{"formula": "MnGa2AsO8", "sg": "Cmmm", "xc": "r2SCAN+U", "average QTAIM atomic volume of Mn [Å3]": 6.7, "average QTAIM atomic volume of Ga [Å3]": 6.7, "average QTAIM atomic volume of As [Å3]": 5.9, "average QTAIM atomic volume of O [Å3]": 11.2}
{"formula": "Sn2SiS4", "sg": "P21/c, No. 14", "xc": "r2SCAN+rVV10", "average QTAIM atomic volume of Sn [Å3]": 24.4, "average QTAIM atomic volume of Si [Å3]": 5.6, "average QTAIM atomic volume of S [Å3]": 29.1}
{"formula": "MnFe7(PO4)8", "sg": "Pm, No. 6", "xc": "r2SCAN+U", "average QTAIM atomic volume of Mn [Å3]": 8.4, "average QTAIM atomic volume of Fe [Å3]": 7.9, "average QTAIM atomic volume of P [Å3]": 2.7, "average QTAIM atomic volume of O [Å3]": 14.5}
{"formula": "Ta2Nb4Mo", "sg": "P-1, No. 2", "xc": "r²SCAN", "average QTAIM atomic volume of Ta [Å3]": 18.2, "average QTAIM atomic volume of Nb [Å3]": 17.1, "average QTAIM atomic volume of Mo [Å3]": 18.7}
{"formula": "YNiSn4", "sg": "Cmmm, No. 65", "xc": "r²SCAN", "average QTAIM atomic volume of Y [Å3]": 17.3, "average QTAIM atomic volume of Ni [Å3]": 14.4, "average QTAIM atomic volume of Sn [Å3]": 27.0}
{"formula": "Sr3Si4P6", "sg": "P21/m, No. 11", "xc": "r²SCAN", "average QTAIM atomic volume of Sr [Å3]": 19.5, "average QTAIM atomic volume of Si [Å3]": 11.6, "average QTAIM atomic volume of P [Å3]": 31.5}
{"formula": "C21H14F2O2", "sg": "P-1, No. 2", "xc": "r2SCAN+rVV10", "average QTAIM atomic volume of C [Å3]": 10.5, "average QTAIM atomic volume of H [Å3]": 6.4, "average QTAIM atomic volume of O [Å3]": 16.0, "average QTAIM atomic volume of F [Å3]": 15.9}
{"formula": "MgPd4Au3", "sg": "I4/mmm, No. 139", "xc": "r²SCAN", "average QTAIM atomic volume of Mg [Å3]": 5.4, "average QTAIM atomic volume of Pd [Å3]": 16.8, "average QTAIM atomic volume of Au [Å3]": 18.4}
{"formula": "1T-NbS2", "sg": "P-3m1, No. 164", "xc": "r2SCAN+rVV10", "average QTAIM atomic volume of Nb [Å3]": 12.1, "average QTAIM atomic volume of S [Å3]": 23.1}
{"formula": "HfS2I2", "sg": "C2/m, No. 12", "xc": "r2SCAN+rVV10", "average QTAIM atomic volume of Hf [Å3]": 12.9, "average QTAIM atomic volume of S [Å3]": 26.5, "average QTAIM atomic volume of I [Å3]": 42.6}
{"formula": "Ag5Au2Al", "sg": "Pbam, No. 55", "xc": "r²SCAN", "average QTAIM atomic volume of Ag [Å3]": 16.7, "average QTAIM atomic volume of Au [Å3]": 21.6, "average QTAIM atomic volume of Al [Å3]": 9.4}
{"formula": "LaCu2Al10", "sg": "Fmmm, No. 69", "xc": "r²SCAN", "average QTAIM atomic volume of La [Å3]": 22.3, "average QTAIM atomic volume of Cu [Å3]": 18.4, "average QTAIM atomic volume of Al [Å3]": 15.9}
{"formula": "MgAuP", "sg": "P3m1", "xc": "r²SCAN", "average QTAIM atomic volume of Mg [Å3]": 6.3, "average QTAIM atomic volume of Au [Å3]": 28.8, "average QTAIM atomic volume of P [Å3]": 25.2}
{"formula": "Sm3Os4Ge13", "sg": "Pm-3n", "xc": "r²SCAN", "average QTAIM atomic volume of Sm [Å3]": 17.8, "average QTAIM atomic volume of Os [Å3]": 20.3, "average QTAIM atomic volume of Ge [Å3]": 18.4}
{"formula": "SrCoIrAs2", "sg": "I-4m2, No. 119", "xc": "r²SCAN", "average QTAIM atomic volume of Sr [Å3]": 18.9, "average QTAIM atomic volume of Co [Å3]": 13.0, "average QTAIM atomic volume of Ir [Å3]": 21.6, "average QTAIM atomic volume of As [Å3]": 22.0}
{"formula": "Tl5SbSe6", "sg": "C2/m", "xc": "r2SCAN+rVV10", "average QTAIM atomic volume of Tl [Å3]": 26.1, "average QTAIM atomic volume of Sb [Å3]": 22.4, "average QTAIM atomic volume of Se [Å3]": 29.6}